compound	symmetry	system	measured	method	remark	result
spinel In<sub>2</sub>CdO<sub>4</sub>	No. 227	-	-	PBE	doubtful	harmonic mean of the directional hole effective masses 1.768 m₀
zinc-blende SiSn	-	-	-	WC	-	harmonic mean of the directional hole effective masses 0.084 m₀
YScH6O6	P-6	-	-	LAK	-	harmonic mean of the directional hole effective masses 1.140 m₀
YNbO4	Cmmm	-	-	vdW-DF-C09	-	harmonic mean of the directional hole effective masses 2.229 m₀
NbBiNa<sub>2</sub>O<sub>6</sub>	No. 146	-	-	r2SCAN	-	harmonic mean of the directional hole effective masses 3.554 m₀
Ti<sub>3</sub>SrBa<sub>2</sub>O<sub>9</sub>	No. 65	-	-	PBEsol	doubtful	harmonic mean of the directional hole effective masses 1.132 m₀
PbSnSi<sub>2</sub>O<sub>8</sub>	No. 44	-	-	WC	-	harmonic mean of the directional hole effective masses 1.510 m₀
Zn<sub>3</sub>N<sub>2</sub>O<sub>8</sub>	No. 14	-	-	revPBE+D3(BJ)	-	harmonic mean of the directional hole effective masses 1.985 m₀
WTiLi<sub>2</sub>O<sub>6</sub>	No. 146	-	-	optB88-vdW	-	harmonic mean of the directional hole effective masses 1.942 m₀
PbCaC<sub>2</sub>O<sub>6</sub>	No. 148	-	-	PBEsol	doubtful	harmonic mean of the directional hole effective masses 2.916 m₀
InGaS2	P-6m2	-	-	PBEsol+D3(BJ)	-	harmonic mean of the directional hole effective masses 0.282 m₀
SnSi<sub>3</sub>O<sub>8</sub>	No. 10	+1.6% equibiaxial strain in (001), other strain components zero	-	PBE	-	harmonic mean of the directional hole effective masses 1.384 m₀
hexagonal diamond Si	P63/mmc	+1% biaxial strain in the (10-10) plane, other dimensions held	unstrained Si (Fd-3m): hole mass 0.49 m_e (300 K)	LDA	doubtful: the gap is so narrow that the bands may be inverted	harmonic mean of the directional hole effective masses 0.263 m₀
Nb<sub>2</sub>LiNaO<sub>6</sub>	No. 146	+2.4% equibiaxial strain in (0001)	-	rev-vdW-DF2	doubtful	harmonic mean of the directional hole effective masses 3.390 m₀
LaYAl2O6	R32	+3.6% uniaxial strain along [11-20]	-	PBEsol	doubtful: the cells may differ in a second way, such as a distortion that only some of them made, so their differences needn't come from the stated change	harmonic mean of the directional hole effective masses 1.047 m₀; E(ε) − E(0) 11.16 meV per atom
Cd<sub>4</sub>SSe<sub>2</sub>Te	No. 8	-	-	AM05	-	harmonic mean of the directional hole effective masses 0.171 m₀